Within MACE-MPA-0 (machine-learned potential), Na2HfTeO6 in R-3 is found to have a shear modulus (Hill average) of 67.67 GPa, a Young's modulus (Hill average) of 172.2 GPa, an elastic constant C11 of 243.4 GPa, an elastic constant C12 of 70.81 GPa, an elastic constant C13 of 74.59 GPa and an elastic constant C33 of 207.8 GPa.